First-principles data

| Crystal | System | Theory | Shortest bond from adsorbate C to surface Ir [Å] | Shortest bond from adsorbate O to surface Ir [Å] | C-H bond length within the adsorbate [Å] | C-O bond length within the adsorbate [Å] |
|---|---|---|---|---|---|---|
| HCO adsorbed on the (211) face of iridium already covered with 1.6 cyclopentadienyl ligands per square nanometer | A = 1.82 nm² | rev-vdW-DF2 | 1.94 | 2.12 | 1.11 | 1.28 |